compound; space group; system; theory; average volume per atom [Å³/atom]
orthorhombic V2TaNbO8; Pnc2; under an applied pressure of 12 GPa; GGA-PBEsol; 10.1